At the transition-state theory on rev-vdW-DF2//r²SCAN+rVV10 level, the reaction [C2H5S]* + Ru(EtCp)2 → EtCp* + [C2H5S]Ru(EtCp) (Ru(EtCp)2 = bis(ethylcyclopentadienyl)ruthenium) at a full inhibitor layer of diethyl disulfide (bound by Et2S2 → 2 C2H5S*; 2.8 per nm²), less one molecule per cell, on bare TiN(100) slab (1.78 nm² supercell, gas pressure 10 Pa) (remark: not checked against measurements; from a constrained structure, not a true saddle; the constraint may raise the top; with estimated vibrations) shows a base-10 logarithm of the unimolecular rate constant from the adsorbed state in s⁻¹ at 250 °C of -11.2.
At the r²SCAN+rVV10 level, the reaction O-H* + ZnEt2 → O-ZnEt* + C2H6 (ZnEt2 = diethylzinc) at a full inhibitor layer of aniline (bound by aniline + OH* → C6H6N* + H2O; 4.5 per nm²), less one molecule per cell, on amorphous Al2O3 with 7.2 OH per nm² (1.11 nm² cell) (remark: not checked against measurements; one patch of a glass that a learned potential made; the slab has a lower form) shows a TS energy relative to separated reactants of 0.22 eV, an inhibitor-induced shift in transition-state energy (inhibited minus uninhibited surface, each at its best site) of 0.92 eV, a reaction energy to the adsorbed products, relative to the separated reactants of -1.35 eV and a reaction energy from the separated reactants to the separated products of -1.52 eV.